Computed values

Compound & Method & Remark & Result \\
\hline
amorphous Si80Zr20 oxide & r2SCAN & a learned potential made the glass & εs 5.35 \\
melt-quenched amorphous Ge9Ag7Te84 & r2SCAN with HSE06's shift & a learned potential made the glass & RI at 1550 nm 4.996 \\
melt-quenched amorphous 83.7TiO2–12.2Ta2O5–4.1Lu2O3 (mol%) & r2SCAN+rVV10 & a learned potential made the glass & material density 5.303 g/cc; elastic modulus 114 GPa; average cation coordination 5.70; bond length (mean) 1.972 Å; formation energy -3.27 eV atom⁻¹ \\
melt-quenched amorphous 61.3SiO2–18.3CaO–7.5Li2O–12.9TiO2 (mol%) & r2SCAN & a learned potential made the glass & εs 6.83 \\
melt-quenched amorphous Ge48S52 & r2SCAN+rVV10 & a learned potential made the glass & material density 3.570 g/cc; elastic modulus 32.1 GPa; mean coordination number ⟨r⟩ 2.93; bond length (mean) 2.347 Å; formation energy -0.182 eV atom⁻¹ \\
melt-quenched amorphous H40Si37B18C5 (2.195 g/cc) & r2SCAN+rVV10 & a learned potential made the glass & elastic modulus 107 GPa; mean coordination number ⟨r⟩ 4.60; bond length (mean) 2.107 Å; formation energy 0.168 eV atom⁻¹; P 8.2 GPa \\
melt-quenched amorphous 58.6HfO2–14.9Al2O3–26.4TiO2 (mol%) & r2SCAN & a learned potential made the glass & εs 17.9 \\
amorphous Hf56Zr39Ti5 oxide & r2SCAN+rVV10 & a learned potential made the glass & material density 7.612 g/cc; elastic modulus 138 GPa; average cation coordination 6.37; bond length (mean) 2.109 Å; formation energy -3.67 eV atom⁻¹ \\